r2SCAN predicts that thallium(I) hexafluoroantimonate (TlSbF₆) (R3̄) has a lowest ω_opt(Γ) (< 0 if imaginary) of 43.25 cm⁻¹, an average high-frequency dielectric constant of 2.418, an isotropically averaged refractive index n(λ → ∞) of 1.555 and a birefringence Δn (ne − no) of 0.022.
PBEsol gives Ba₃Sn₂O₇ (Cmmm) ((001) in-plane biaxial strain of -1%) a lowest ω_opt(Γ) (< 0 if imaginary) of 16.46 cm⁻¹, an average high-frequency dielectric constant of 4.587 and an isotropically averaged refractive index n(λ → ∞) of 2.142.
MEAM (force field) predicts that MoPt₄ (I4/m) ((001) in-plane biaxial strain of -1%) has a lowest ω_opt(Γ) (< 0 if imaginary) of 108.1 cm⁻¹.
r2SCAN gives NbIrSn (F4̄3m) a lowest ω_opt(Γ) (< 0 if imaginary) of 189.4 cm⁻¹, a κl,avg (300 K) of 20.80 W/mK and an isotropic average of the lattice thermal conductivity tensor at 300 K in the absence of isotopic disorder of 21.35 W/mK.
PBEsol gives IrIn₆ (P4/mmm) (at a pressure of 3 GPa) a lowest ω_opt(Γ) (< 0 if imaginary) of 40.90 cm⁻¹.
MACE-MPA-0+D3(BJ) (machine-learned potential) predicts that AgNCO (Cmcm) (-2% biaxial strain in the (100) plane) has a lowest ω_opt(Γ) (< 0 if imaginary) of -25.65 cm⁻¹.
PET-OMAD-S (machine-learned potential) gives Cd2Pb2SeTe3 (R3m) (on the lattice of Cd2Hg2SeTe3) a lowest ω_opt(Γ) (< 0 if imaginary) of -31.76 cm⁻¹.
PET-OMat-S (machine-learned potential) gives Pb₃Sn₂SeTe₄ (I4mm) (at a pressure of 3 GPa) a lowest ω_opt(Γ) (< 0 if imaginary) of 15.00 cm⁻¹.
HSE06 gives YAu₂Si₂ (I4/mmm) a lowest ω_opt(Γ) (< 0 if imaginary) of 49.98 cm⁻¹.
rev-vdW-DF2 gives LuGeTe3 (P-31m) a lowest ω_opt(Γ) (< 0 if imaginary) of 66.45 cm⁻¹.
PET-OMat-S (machine-learned potential) gives Cs₂AuAlH₆ (Cm) (using the Cs₂AuGaH₆ cell parameters) (remark: doubtful: it relaxed to a cell whose proportions differ from the given one's by over 8%) a lowest ω_opt(Γ) (< 0 if imaginary) of 30.78 cm⁻¹.
r2SCAN gives Sn2GeSTe2 (P3m1) a lowest ω_opt(Γ) (< 0 if imaginary) of 44.64 cm⁻¹.
r2SCAN predicts that CsK₂ScP₂O₈ (P3̄m1) has a lowest ω_opt(Γ) (< 0 if imaginary) of 54.32 cm⁻¹, an average high-frequency dielectric constant of 2.847, an isotropically averaged refractive index n(λ → ∞) of 1.687 and a birefringence Δn (ne − no) of -0.037.
r2SCAN gives cadmium orthogermanate (Cd₂GeO₄) (C2/m) a lowest ω_opt(Γ) (< 0 if imaginary) of 74.47 cm⁻¹.
HSE06 gives LaAg2Al3 (P6/mmm) a lowest ω_opt(Γ) (< 0 if imaginary) of 90.61 cm⁻¹.
r2SCAN predicts that Cd₂Zn₂S₃Se (Cmm2) (+1.2% uniaxial deformation along [010]) has a lowest ω_opt(Γ) (< 0 if imaginary) of 53.56 cm⁻¹, an average high-frequency dielectric constant of 5.752 and an isotropically averaged refractive index n(λ → ∞) of 2.398.
PET-MAD-S 1.6 (machine-learned potential) gives SrPt₃Ga₂ (P6/mmm) a lowest ω_opt(Γ) (< 0 if imaginary) of 69.32 cm⁻¹.
r2SCAN gives open-framework elemental silicon (Si24) (+1.12% [010]/[001] shear strain) a lowest ω_opt(Γ) (< 0 if imaginary) of 58.91 cm⁻¹.
SevenNet-l3i5 (machine-learned potential) gives Cr6PdPtN2 (Fm-3m) (+6.75% shear strain between [001] and [110]) a lowest ω_opt(Γ) (< 0 if imaginary) of -133.8 cm⁻¹.
PBEsol predicts that ZnRh2In (Fm-3m) has a lowest ω_opt(Γ) (< 0 if imaginary) of 169.5 cm⁻¹.
HSE06 gives AlB2-type TiB2 (P6/mmm) (-2.25% uniaxial strain along [11-20]) a lowest ω_opt(Γ) (< 0 if imaginary) of 533.4 cm⁻¹.
r2SCAN gives Rb₂LuScS₄ (P3̄m1) a lowest ω_opt(Γ) (< 0 if imaginary) of 46.69 cm⁻¹, an average high-frequency dielectric constant of 4.823, an isotropically averaged refractive index n(λ → ∞) of 2.196 and a birefringence Δn (ne − no) of -0.254.
r2SCAN gives La6AsP3Se2 (C2) (+2.4% biaxial strain in the (100) plane, other dimensions held) a lowest ω_opt(Γ) (< 0 if imaginary) of 86.33 cm⁻¹.
LDA predicts that PtAg₃ (Pm3̄m) (at a pressure of 2 GPa) has a lowest ω_opt(Γ) (< 0 if imaginary) of 124.6 cm⁻¹.